DFT results

## CH₃CH(ads) → CH₂CH(ads) + H(ads) on Si-terminated PtSi(011) (axes b < a < c)
rev-vdW-DF2 results
remark: not checked against measurements
energy of reaction with all species adsorbed separately: -0.51 eV

## Al(N(CH3)2)2Cl adsorbed on Al/Rh-terminated RhAl(110)
detailed balance with unit sticking on r2SCAN+rVV10//rev-vdW-DF2 results
remark: the same calculation in rev-vdW-DF2 missed its lab check on binding energies
log10 of the desorption rate constant in s⁻¹ at 200 °C: -10.8
log10 of the desorption rate constant in s⁻¹ at 300 °C: -5.5
log10 of the desorption rate constant in s⁻¹ at 400 °C: -1.9

## HCl/Si(100) at a coverage of 5.1 HCl per nm² (starting from the clean p(2×2) buckled-dimer surface), recoil ejection of Cl from the surface, momentum imparted along the outward normal to the topmost atom, Cl, held to the surface by 1 Cl-Si bond, 1.18 nm² surface cell at 0 K
DFT-r2SCAN results
remark: Bader's method divides the host's own bonds unreliably
pre-recoil average Bader net charge of the silicon atoms bonded to it: 1.36 e

## two-atom system of uncharged Cr and Ga in free space, energies in the center-of-mass system, classical scattering by the repulsive branch of the lowest state identified
scalar-relativistic Hartree-Fock results
remark: not checked against measurements
momentum transfer cross-section σmt at a collision energy of 100 eV: 3.72 Å²
momentum transfer cross-section σmt at a collision energy of 300 eV: 2.19 Å²
momentum transfer cross-section σmt at a collision energy of 1000 eV: 1.10 Å²
momentum transfer cross-section σmt at a collision energy of 3000 eV: 0.572 Å²

## a free-standing (-101) film of 8 cation layers cut from monoclinic (P21/c) ZrO2, bare
r2SCAN+rVV10 results
remark: not checked against measurements
effective coordination number in cation layer 1 from the surface, averaged over both faces: 4.8
effective coordination number in cation layer 2 from the surface, averaged over both faces: 6.8
effective coordination number in cation layer 3 from the surface, averaged over both faces: 6.9
effective coordination number in cation layer 4 from the surface, averaged over both faces: 6.8

## a-InGaZnO (In:Ga:Zn = 4:1:1), O atom (bonded to 4 In; 3.91 Å from the defect) at an O vacancy (charge 0; the missing O was bonded to 1 In and 2 Ga; nearest metals Ga at 1.4 Å, In at 1.9 Å, Ga at 2.0 Å, In at 3.5 Å and In at 3.6 Å)
LAK on r2SCAN geometries results
remark: such values missed their lab check; a learned potential made the glass
¹⁷O quadrupolar coupling constant C_Q: -1.64 MHz

## the reaction Ta(N(CH3)2)5(g) + 2 SiH4(g) → TaSi2(s) + 5 HCN(g) + 9 H2(g) + 5 CH3(g)
ωB97M(2) with measured sublimation enthalpies and rev-vdW-DF2's formation energy of the solid results
remark: the same calculation in ωB97M-V missed its lab check
reaction enthalpy at 298 K: 15.39 eV

## oxygen vacancy with incorporated hydrogen near the interface of amorphous SiO₂ on amorphous InGaZnO₄, model 2, 6.6 Å from interface 1 on the amorphous InGaZnO₄ side
DFT-r2SCAN results
remark: one site in one model; one charge is only metastable; the passivant doesn't stay bonded at the defect; includes a wider rearrangement of the stack; its depth differs with its charge; the same calculation in HSE06 missed its lab check
thermodynamic transition level ε(+3/+2) relative to the valence band maximum of amorphous InGaZnO₄: 2.99 eV

## gas-phase dissociative electron attachment e⁻ + SiHMe → SiMe⁻ + H
B2GP-PLYP-D3(BJ)//ωB97X-D3(BJ) results
remark: not checked against measurements
thermodynamic energy threshold E_thr at 0 K: 2.37 eV

## AsH3 adsorbed on amorphous InGaZnO4 with 6.9 OH per nm², coverage 0.86 per nm², intact
r2SCAN+rVV10 results
remark: one small patch, and a learned potential made the glass; the surface is metastable, as it has a lower form
adsorbate charge state from Bader charge analysis (net charge, electron gain negative): 0.06 e
vacuum energy level shift on adsorption: -0.16 eV

## the gas-phase dissociation Mg(vinyl)Cl⁺ → Mg(vinyl)⁺ + Cl
ωB97M-V//ωB97X-D3(BJ) results
remark: not checked against measurements
E_diss at 0 K: 2.57 eV

## α-cristobalite SiO₂(101) surface with a single-silanol density of 4.9 nm⁻², reaction O-H* + Si(nPr)Cl3 → O-Si(nPr)Cl2* + HCl (first ligand exchange), in-plane supercell area 1.63 nm²
transition-state theory on HSE06-D3(BJ)//r2SCAN+rVV10 results
remark: r2SCAN+rVV10 missed its lab check on barriers; a higher saddle may lie on the way
log10 k (s⁻¹) for barrier crossing from the adsorbed state, 300 °C: 3.7
log10 k (s⁻¹) for barrier crossing from the adsorbed state, 400 °C: 4.8

## the gas-phase dissociative electron attachment e⁻ + Ga(vinyl)2 → Ga(vinyl)⁻ + C2H3
ωB97M-V//ωB97X-D3(BJ) results
remark: not checked against measurements
thermodynamic energy threshold E_thr at 0 K: 1.71 eV

## α-AlF₃(011̄2), five-coordinated site, ligand transfer F* + SiCl2(CH3)2 → Cl* + SiFCl(CH3)2, which hands Cl to a top Al atom (originally bonded to 5 F), 1.92 nm² slab cell
transition-state theory on ωB97M-V//r2SCAN+rVV10 results
remark: r2SCAN+rVV10 missed its lab check on barriers; the products lie above the transition state
log10 k (k in s⁻¹) at 150 °C, starting from the adsorbed state: 8.1
log10 k (k in s⁻¹) at 250 °C, starting from the adsorbed state: 8.8
log10 k (k in s⁻¹) at 350 °C, starting from the adsorbed state: 9.3

## nitrogen at the coincidence-lattice interface of copper (111) with the oxygen-terminated (0001) face of α-quartz SiO₂, one solute atom per 0.66 nm², with SiO₂ strained 2.8% and 2.8% to fit a 4:1 surface-cell match at 0° rotation
RPBE results
remark: not checked against measurements; an idealized interface, with no sites tried inside the SiO2
segregation energy at the most stable site, relative to an interstitial site in bulk Cu (negative = favorable segregation): -0.33 eV

## dissociative electron capture by gaseous H₂NO to give NH₂ + O⁻
PBE0-D3(BJ)//ωB97X-D3(BJ) results
remark: not checked against measurements
thermodynamic energy threshold E_thr at 0 K: 2.59 eV

## wurtzite GaN (P63mc), Sc on Ga's site next to a vacancy of N, net spin 1 μB at charge 0 and 2 μB at charge -1
HISS results
remark: the spin is unsure; such barriers missed their lab check, and real ones can be far lower
classical barrier for electron capture at charge state 0 (configuration-coordinate diagram): 0.01 eV
electron capture barrier from Marcus theory (initial charge state 0): 0.01 eV

## gas-phase dissociative ionization e⁻ + ZnEt(iPr) → ZnEt + iPr⁺ + 2 e⁻
r2SCAN-D4//ωB97X-D3(BJ) results
remark: not checked against measurements
thermodynamic energy threshold E_thr at 0 K: 9.75 eV

## N vacancy in the near-interface region of Si₃N₄ on polar-face GaN, 1.5 Å into amorphous Si₃N₄ from interface 1 (Ga face, (0001), of GaN), site bonded to 1 Ga + 2 Si
DFT-HSE06 results
remark: one site in one model; a metastable level; the defect moves or rebonds away from this site; this method missed its lab check; includes rebonding
vertical transition level relative to the valence band maximum of GaN, q = 0 → -1: 3.73 eV
E(q = -1, geometry of q = 0) − E(q = -1, relaxed geometry): 1.69 eV
vertical transition level relative to the valence band maximum of GaN, q = -1 → 0: 0.49 eV
E(q = 0, geometry of q = -1) − E(q = 0, relaxed geometry): 1.54 eV
mass-weighted atomic displacement on charge capture or emission, ΔQ (0/-1): 4.7 amu^½ Å

## a-InGaZnO (In:Ga:Zn = 1:1:4), Zn atom (bonded to 4 O at 1.96 to 2.07 Å), non-defective cell, melt-quench realization 1
HSE06 on r2SCAN geometries results
remark: such values missed their lab check; a learned potential made the glass
zinc-67 quadrupolar coupling C_Q: 30.3 MHz

## cuprite (cuprous oxide), Cr substituting for Cu (CrCu), dopant-favourable growth limit, (Δμ_Cr, Δμ_Cu) = (-3.96, 0) eV with respect to the elements
r2SCAN with HSE06 band edges results
remark: the defect may not keep this charge in a larger cell; not checked against measurements
charge-state -1 formation energy (EF at the VB maximum): 6.12 eV

## CH₃CH(CH₂)CH₃ ligand loss from Al(CH₃CH(CH₂)CH₃)I* to give AlI* and CH₃CH(CH₂)CH₃* on the Al-terminated (110) surface of Al₃Ti
rev-vdW-DF2 results
remark: this method missed its lab check; the top lies below the separated reactants or products
forward barrier Ea,fwd, referenced to the adsorbed reactant: 0.49 eV

## N-for-O substitution in the TiN(001)/a-Ta₂O₅/TiN(001) stack, 2.1 Å from the outermost atomic plane of the electrode at interface 1, coordinated by 2 Ta and 1 Ti, 8.6×10¹³ cm⁻²
LAK results
remark: one site in one model; the oxide holds a little charge at the Fermi level; only its sign was checked against measurements
electron Schottky barrier shift (positive if the effective work function rises): 0.03 eV

## Li3Au (Fm-3m), r2SCAN structure
r2SCAN + Boltzmann transport with a constant mean free path results
remark: this method missed its lab check; the lattice has imaginary phonons at 295 K in one or more functionals; the mean Hall coefficient's sign depends on the scattering that is assumed; the bands' parts of the mean Hall coefficient nearly cancel, so unequal scattering could change even its sign
ordinary low-field Hall coefficient RH at 295 K (negative for electrons): -0.141 ×10⁻¹⁰ m³/C